Computed values

PBEsol predicts that SnSi2GeSe8 (space group C2) has a cell volume per atom of 27.2 Å³ per atom. HSE06 predicts that ZnCu3S4 (space group P-43m, No. 215) has a cell volume per atom of 18.1 Å³ per atom. r2SCAN gives Ca2Pd3RhGe2P2 (space group C2, No. 5) a cell volume per atom of 17.4 Å³ per atom. r2SCAN gives CaCu3PdZn2 (space group Fmm2, No. 42) a cell volume per atom of 15.1 Å³ per atom. PBEsol gives HgSn3SbAs (space group P21/m, No. 11) a cell volume per atom of 26.1 Å³ per atom. r2SCAN gives Co6BGe2 (space group P-62m, No. 189) (remark: doubtful) a cell volume per atom of 10.7 Å³ per atom. PBEsol gives HgGa4Sb4Te (space group Cm) a cell volume per atom of 29.7 Å³ per atom. r2SCAN predicts that NaTiIrSn (space group F-43m, No. 216) has a cell volume per atom of 16.7 Å³ per atom.